| Formula | Space group | System | Method | Remark | Nearest-neighbour Pt–O distance, charge state +4 [Å] |
|---|---|---|---|---|---|
| MgO | Fm-3m | interstitial Pt | r2SCAN | the guest may have taken a host atom's site | 2.01 |